DFT results

As measured, SnO2 (P42/mnm) has an ionisation energy of 7.9 eV (valence band maximum relative to vacuum). SnO2 (0001) (P3121) (12.5-Å-thick slab) was studied in DFT (PBE), where its ionization potential equals 7.42 eV. An isolated sheet of GeCrTe3 (R-3) (1 ML) was studied in DFT (LDA), where its ionization potential equals 5.16 eV.